Calculated properties

When gaseous NiH(NH2)(CO)3 is calculated with ωB97X-D3(BJ) (remark: a species has a lower, rearranged form), the electric dipole moment is 1.56 D.